Relaxed structures from a DFT study of an ordered monolayer of the alcohol C10H5F17O (R-OH → RO* + ½ H2, R = 1H,1H,2H,2H-perfluorodecyl) on bare Pt(111)

They can include metastable forms, forms that only their symmetry keeps from distorting, and reference structures, such as a clean host or a free molecule. Many lattices were held, and may come from another functional. Learned potentials proposed many of the starting structures, and made any amorphous part.

A slab (10 C, 17 F, 4 H, 1 O and 16 Pt atoms), relaxed in rev-vdW-DF2 with the first 8 atoms held:
48
Lattice="-5.5512 0 0 0 -4.8075 0 0 0 42" pbc="T T F"
Pt -2.776 -3.205 1
Pt 0 -3.205 1
Pt -4.163 -0.801 1
Pt -1.388 -0.801 1
Pt -4.163 -4.006 3.266
Pt -1.388 -4.006 3.266
Pt -2.776 -1.603 3.266
Pt 0 -1.603 3.266
Pt -5.537 -4.728 5.514
Pt -2.787 -4.729 5.514
Pt -1.387 -2.335 5.522
Pt -4.162 -2.355 5.723
Pt -1.385 -0.483 7.741
Pt -4.161 -0.435 7.894
Pt -2.784 -2.852 7.968
Pt -5.537 -2.838 7.972
O -1.398 -2.834 9.612
H -1.117 -0.058 10.12
C -1.36 -3.886 10.589
H -3.436 -4.535 10.723
C -2.704 -3.956 11.316
H -0.545 -3.619 11.286
H -3.094 -2.937 11.46
F -2.021 -1.071 12.538
C -2.527 -4.594 12.678
F -4.674 -0.758 12.845
F -1.611 -3.878 13.414
C -3.849 -4.684 13.502
F -4.435 -3.448 13.469
F -3.065 -1.533 15.013
C -3.688 -0.319 15.001
F -0.281 -1.343 15.201
F -2.896 -4.213 15.631
F -0.082 -4.018 15.792
C -5.026 -0.43 15.815
F -4.262 -2.099 17.342
C -4.83 -0.86 17.319
F -1.446 -1.816 17.569
F -3.988 -4.781 17.924
F -1.193 -4.493 18.136
C -0.605 -0.915 18.156
F -5.44 -2.588 19.712
C -0.41 -1.329 19.657
F -2.657 -2.133 19.954
F -5.1 -0.466 20.268
C -1.721 -1.334 20.509
F -2.22 -0.086 20.635
F -1.424 -1.805 21.742

A slab (10 C, 17 F, 4 H, 1 O and 16 Pt atoms), relaxed in rev-vdW-DF2 with the first 8 atoms held:
48
Lattice="-5.5512 0 0 0 -4.8075 0 0 0 42" pbc="T T F"
Pt -2.776 -3.205 1
Pt 0 -3.205 1
Pt -4.163 -0.801 1
Pt -1.388 -0.801 1
Pt -4.163 -4.006 3.266
Pt -1.388 -4.006 3.266
Pt -2.776 -1.603 3.266
Pt 0 -1.603 3.266
Pt -4.154 -2.449 5.525
Pt -2.759 -0.04 5.546
Pt -1.38 -2.421 5.584
Pt -0.003 -0.042 5.556
Pt -5.514 -3.285 7.839
Pt -2.773 -3.278 7.839
Pt -4.151 -0.883 7.825
Pt -1.364 -0.882 7.951
H -2.552 -3.855 10.017
O -1.342 -0.752 9.958
H -3.386 -0.606 10.349
C -2.426 -0.062 10.512
C -2.165 -4.661 12.008
F -3.722 -2.86 12.085
H -1.313 -3.98 12.157
H -1.927 -0.818 12.484
F -4.485 -0.095 12.482
C -3.396 -4.076 12.669
C -3.215 -3.833 14.204
F -2.272 -2.847 14.348
F -5.002 -2.286 14.406
F -2.725 -0.176 14.756
F -5.42 -4.421 14.86
C -4.506 -3.418 14.989
C -4.302 -3.149 16.528
F -3.402 -2.137 16.676
F -0.571 -1.623 16.732
F -3.799 -4.28 17.1
F -0.975 -3.768 17.134
C -0.071 -2.761 17.292
C -5.439 -2.506 18.834
F -4.535 -1.5 19.001
F -1.653 -0.919 19.085
F -4.957 -3.64 19.422
F -2.154 -3.061 19.387
C -1.202 -2.103 19.584
C -1.051 -1.934 21.134
F -0.051 -1.083 21.445
F -2.214 -1.435 21.617
F -0.815 -3.122 21.728

A slab (10 C, 17 F, 4 H, 1 O and 16 Pt atoms), relaxed in rev-vdW-DF2 with the first 8 atoms held:
48
Lattice="2.7756 4.8075 0 -2.7756 4.8075 0 0 0 42" pbc="T T F"
Pt 0 1.603 1
Pt -1.388 4.006 1
Pt 1.388 4.006 1
Pt 0 6.41 1
Pt 0 3.205 3.266
Pt -1.388 5.609 3.266
Pt 1.388 5.609 3.266
Pt 0 8.012 3.266
Pt 0.011 4.812 5.539
Pt 0.008 0.017 5.556
Pt -1.373 2.404 5.553
Pt -1.388 7.209 5.564
Pt -1.359 4.012 7.828
Pt 1.415 4.012 7.838
Pt 0.028 6.418 7.834
Pt 0.029 1.607 7.958
O -0.041 1.773 9.94
H 2.212 4.635 10.525
H -1.579 5.002 10.549
C 0.187 0.62 10.736
C 0.059 1.127 12.177
H 0.629 2.066 12.275
H 1.782 6.153 12.41
F -0.825 4.73 12.978
F -0.027 8.538 13.121
C -2.173 4.962 13.201
C -2.348 5.522 14.646
F -1.597 6.666 14.714
F 1.879 5.848 14.798
F -0.761 3.985 15.57
C -1.945 4.602 15.845
F -0.136 8.459 15.992
F 0.121 1.647 17.193
C -1.793 5.399 17.201
F -0.515 5.874 17.283
F -1.477 3.334 18.347
C -2.097 4.541 18.476
F 2.105 4.348 18.559
F 0.846 1.723 19.801
C -1.608 5.203 19.812
F -0.251 5.082 19.884
F 0.421 8.013 20.916
C -2.238 4.555 21.093
F 2.075 5.088 21.282
F -0.317 4.005 22.431
C -1.421 4.78 22.408
F -1.058 6.078 22.525
F -2.198 4.449 23.464

A slab (10 C, 17 F, 4 H, 1 O and 20 Pt atoms), relaxed in rev-vdW-DF2 with the first 10 atoms held:
52
Lattice="-6.939 2.4037 0 0 -4.8075 0 0 0 42" pbc="T T F"
Pt -2.776 -3.205 1
Pt 0 -3.205 1
Pt -4.163 -0.801 1
Pt -1.388 -0.801 1
Pt -5.551 1.603 1
Pt -1.388 -4.006 3.266
Pt -5.551 -1.603 3.266
Pt -2.776 -1.603 3.266
Pt 0 -1.603 3.266
Pt -4.163 0.801 3.266
Pt -4.149 -2.413 5.515
Pt -5.542 -0.012 5.523
Pt -1.375 -2.391 5.566
Pt -2.754 -0.006 5.552
Pt -0.006 -0.011 5.575
Pt -2.758 -3.22 7.819
Pt -6.888 -0.801 7.839
Pt -4.133 -0.812 7.821
Pt -5.489 1.599 7.824
Pt -1.328 -0.81 7.95
O -1.539 -0.903 9.938
H -0.367 -2.641 10.079
H -5.892 1.915 10.42
C -0.707 -1.756 10.687
F -4.727 -0.235 11.057
C -6.439 1.414 11.243
H -1.327 -2.162 11.508
H -6.797 2.192 11.934
C -5.466 0.503 11.962
F -3.846 -2.588 12.122
F -2.517 -0.024 12.721
F -6.156 -0.404 12.752
C -4.487 1.282 12.894
C -3.391 0.464 13.654
F -5.267 -2.89 13.819
F -1.882 -2.554 14.055
F -3.993 -0.574 14.301
C -2.574 -3.525 14.722
F -0.784 -0.298 14.709
F -3.439 -2.953 15.604
C -1.559 0.432 15.561
F -6.638 -0.505 15.665
F -2.288 -0.405 16.349
C -0.589 -3.548 16.478
F -6.078 1.81 16.864
F -1.312 -2.633 17.184
C -6.727 -1.992 17.52
F -4.699 -0.69 17.54
C -5.647 -1.215 18.343
F -0.66 -0.119 18.426
F -6.211 -0.227 19.07
F -5.057 -2.091 19.188

A slab (10 C, 17 F, 4 H, 1 O and 20 Pt atoms), relaxed in rev-vdW-DF2 with the first 10 atoms held:
52
Lattice="-6.939 2.4037 0 0 -4.8075 0 0 0 42" pbc="T T F"
Pt -2.776 -3.205 1
Pt 0 -3.205 1
Pt -4.163 -0.801 1
Pt -1.388 -0.801 1
Pt -5.551 1.603 1
Pt -1.388 -4.006 3.266
Pt -5.551 -1.603 3.266
Pt -2.776 -1.603 3.266
Pt 0 -1.603 3.266
Pt -4.163 0.801 3.266
Pt -0.004 -4.75 5.522
Pt -1.421 -2.327 5.513
Pt -5.525 0.073 5.511
Pt -4.203 -2.347 5.611
Pt -2.741 0.06 5.609
Pt -0.006 -2.971 7.704
Pt -2.779 -2.936 7.887
Pt -4.171 -0.548 7.878
Pt -1.418 -0.51 7.927
Pt -5.537 1.86 7.923
O -6.92 1.875 9.598
H -0.617 -2.474 10.093
H -5.064 -0.056 10.277
C -0.102 -1.602 10.552
C -5.717 0.293 11.102
F -4.341 -2.55 11.184
H -0.75 -1.214 11.357
H -5.951 -0.588 11.722
F -2.94 0.03 11.836
C -4.937 1.274 11.953
C -3.807 0.559 12.762
F -5.777 1.914 12.843
F -2.265 -2.481 13.053
F -4.39 -0.461 13.463
C -2.982 -3.392 13.778
F -1.259 -0.231 13.882
F -0.121 -2.768 14.649
F -3.842 -2.747 14.615
C -1.995 0.593 14.682
C -0.988 -3.358 15.524
F -2.748 -0.148 15.537
F -6.469 2.016 15.935
F -1.686 -2.401 16.198
F -5.168 -0.377 16.44
C -0.161 -4.173 16.584
C -6.014 -0.939 17.345
F -1.02 0.127 17.514
F -4.403 -2.69 17.726
F -6.641 0.042 18.059
C -5.117 -1.732 18.356
F -4.253 -0.855 18.918
F -5.857 -2.296 19.333

A slab (10 C, 17 F, 4 H, 1 O and 20 Pt atoms), relaxed in rev-vdW-DF2 with the first 10 atoms held:
52
Lattice="-6.939 2.4037 0 0 -4.8075 0 0 0 42" pbc="T T F"
Pt -2.776 -3.205 1
Pt 0 -3.205 1
Pt -4.163 -0.801 1
Pt -1.388 -0.801 1
Pt -5.551 1.603 1
Pt -1.388 -4.006 3.266
Pt -5.551 -1.603 3.266
Pt -2.776 -1.603 3.266
Pt 0 -1.603 3.266
Pt -4.163 0.801 3.266
Pt -1.381 -2.367 5.515
Pt -2.769 0.037 5.524
Pt -6.915 -2.372 5.576
Pt -4.17 -2.366 5.56
Pt -5.545 0.053 5.558
Pt -2.738 -3.112 7.826
Pt -0.011 -3.094 7.825
Pt -4.136 -0.689 7.823
Pt -1.393 -0.71 7.843
Pt -5.547 1.729 7.939
O -5.314 1.694 9.928
H -4.556 -1.153 9.971
C -5.225 -1.86 10.557
H -6.213 -1.352 10.599
F -2.405 -2.518 11.222
F -2.952 -0.416 11.655
C -4.648 -2.058 11.966
C -3.169 -1.723 12.052
H -4.799 -3.104 12.277
H -5.176 -1.41 12.681
F -0.336 -2.381 13.121
F -0.895 -0.255 13.363
C -2.644 -1.875 13.514
C -1.148 -1.517 13.809
F -2.867 -3.17 13.898
F -3.417 -1.06 14.298
F -5.425 0.214 15.123
F -5.915 -2.443 15.163
C -0.778 -1.607 15.34
F -1.014 -2.888 15.744
C -6.234 1.149 15.693
F -1.571 -0.757 16.057
F -3.684 -3.013 16.82
C -5.955 1.215 17.25
F -4.132 -0.315 17.348
C -4.45 0.984 17.607
F -6.33 -2.36 17.696
F -6.701 0.28 17.903
C -4.061 1.26 19.097
F -2.767 0.901 19.27
F -4.188 -2.242 19.41
F -4.832 0.534 19.937

A slab (10 C, 17 F, 4 H, 1 O and 24 Pt atoms), relaxed in rev-vdW-DF2 with the first 12 atoms held:
56
Lattice="-8.3268 0 0 0 -4.8075 0 0 0 42" pbc="T T F"
Pt -5.551 -3.205 1
Pt -2.776 -3.205 1
Pt 0 -3.205 1
Pt -6.939 -0.801 1
Pt -4.163 -0.801 1
Pt -1.388 -0.801 1
Pt -6.939 -4.006 3.266
Pt -4.163 -4.006 3.266
Pt -1.388 -4.006 3.266
Pt -5.551 -1.603 3.266
Pt -2.776 -1.603 3.266
Pt 0 -1.603 3.266
Pt -8.326 -4.803 5.522
Pt -6.937 -2.398 5.532
Pt -1.386 -2.402 5.524
Pt -5.541 -4.806 5.563
Pt -4.164 -2.387 5.562
Pt -2.789 -0.006 5.567
Pt -8.315 -3.194 7.843
Pt -5.56 -3.186 7.826
Pt -2.74 -3.199 7.816
Pt -6.952 -0.783 7.837
Pt -1.356 -0.791 7.833
Pt -4.146 -0.793 7.952
O -4.339 -0.657 9.941
H -5.178 -2.57 10.187
H -2.747 -3.012 10.268
C -4.531 -1.82 10.714
F -1.548 -0.876 10.85
C -3.246 -2.535 11.139
H -5.094 -1.49 11.607
H -3.514 -3.348 11.833
C -2.241 -1.607 11.799
F -0.626 -3.328 11.872
F -7.623 -0.99 12.298
F -2.877 -0.696 12.623
C -1.196 -2.371 12.672
C -0.036 -1.531 13.313
F -6.818 -3.333 13.486
F -1.894 -2.981 13.68
F -5.49 -0.936 13.881
F -0.59 -0.534 14.06
C -7.384 -2.344 14.243
C -6.219 -1.504 14.887
F -4.667 -3.311 15.026
F -8.107 -2.894 15.259
F -3.316 -0.935 15.403
F -6.775 -0.525 15.657
C -5.224 -2.324 15.79
C -4.049 -1.491 16.407
F -2.439 -3.275 16.619
F -5.927 -2.879 16.818
F -4.576 -0.504 17.191
C -3.044 -2.286 17.309
F -2.096 -1.418 17.734
F -3.663 -2.809 18.388

A slab (10 C, 17 F, 4 H, 1 O and 24 Pt atoms), relaxed in rev-vdW-DF2 with the first 12 atoms held:
56
Lattice="-1.3878 7.2112 0 -5.5512 0 0 0 0 42" pbc="T T F"
Pt -5.551 1.603 1
Pt -2.776 1.603 1
Pt -4.163 4.006 1
Pt -1.388 4.006 1
Pt -5.551 6.41 1
Pt -2.776 6.41 1
Pt -4.163 0.801 3.266
Pt -1.388 0.801 3.266
Pt -5.551 3.205 3.266
Pt -2.776 3.205 3.266
Pt -4.163 5.609 3.266
Pt -1.388 5.609 3.266
Pt -5.53 4.773 5.531
Pt -2.753 4.773 5.524
Pt -4.139 7.175 5.534
Pt -4.156 2.362 5.578
Pt -1.364 2.369 5.551
Pt -6.918 7.192 5.577
Pt -2.716 1.538 7.825
Pt -4.107 3.952 7.847
Pt -1.343 3.952 7.836
Pt -5.492 6.327 7.837
Pt -2.734 6.324 7.847
Pt -5.49 1.53 7.957
O -5.588 1.681 9.947
H -4.047 0.284 10.222
H -2.225 6.377 10.332
C -4.923 0.726 10.748
F -5.717 5.03 11.045
C -1.718 6.83 11.211
H -4.528 1.277 11.623
F -2.577 4.002 11.725
H -1.103 0.041 11.872
C -6.513 5.735 11.933
C -1.882 4.708 12.672
F -5.688 3.097 12.936
F -5.657 6.289 12.87
F -2.462 1.759 13.248
F -2.78 5.421 13.423
C -1.142 3.712 13.632
C -2.055 2.592 14.258
F -6.146 4.438 14.646
F -0.32 1.038 14.736
F -3.154 3.177 14.813
F -4.307 7.128 15.131
C -1.341 1.711 15.353
C -2.285 0.676 16.071
F -0.818 2.516 16.32
F -1.971 6.226 16.405
F -3.222 1.375 16.779
F -4.4 5.019 16.861
C -2.939 6.923 17.068
C -3.863 5.867 17.764
F -0.966 0.453 18.053
F -4.86 6.465 18.452
F -3.108 5.152 18.629

A slab (10 C, 17 F, 4 H, 1 O and 24 Pt atoms), relaxed in rev-vdW-DF2 with the first 12 atoms held:
56
Lattice="-8.3268 0 0 0 -4.8075 0 0 0 42" pbc="T T F"
Pt -5.551 -3.205 1
Pt -2.776 -3.205 1
Pt 0 -3.205 1
Pt -6.939 -0.801 1
Pt -4.163 -0.801 1
Pt -1.388 -0.801 1
Pt -6.939 -4.006 3.266
Pt -4.163 -4.006 3.266
Pt -1.388 -4.006 3.266
Pt -5.551 -1.603 3.266
Pt -2.776 -1.603 3.266
Pt 0 -1.603 3.266
Pt -6.979 -2.41 5.532
Pt -4.208 -2.406 5.524
Pt -1.427 -2.434 5.525
Pt -2.798 -0.017 5.513
Pt -5.597 -4.776 5.591
Pt -0.007 -0.054 5.599
Pt -0.18 -3.28 7.82
Pt -2.9 -3.248 7.838
Pt -4.217 -0.828 7.777
Pt -5.686 -3.316 7.867
Pt -7.148 -0.876 7.931
Pt -1.539 -0.868 7.874
O -6.109 -1.956 9.474
H -7.543 -3.141 10.461
H -5.206 -4.087 10.739
C -6.673 -2.49 10.682
F -3.746 -1.874 10.841
H -7.021 -1.637 11.289
C -5.598 -3.3 11.407
F -2.89 -4.215 11.949
C -4.441 -2.438 11.89
H -6.049 -3.79 12.286
F -1.484 -1.891 12.285
C -3.402 -3.227 12.749
F -4.935 -1.395 12.656
C -2.198 -2.406 13.332
F -0.655 -4.215 13.468
F -4.08 -3.795 13.793
F -7.623 -1.855 13.829
F -2.704 -1.39 14.088
C -1.205 -3.225 14.237
C -0.024 -2.39 14.857
F -6.801 -4.193 15.006
F -1.911 -3.774 15.264
F -5.458 -1.812 15.402
F -0.555 -1.39 15.613
C -7.363 -3.207 15.769
C -6.197 -2.372 16.399
F -4.597 -4.165 16.627
F -8.073 -3.762 16.791
F -6.73 -1.388 17.181
C -5.202 -3.171 17.31
F -4.253 -2.308 17.742
F -5.835 -3.689 18.384
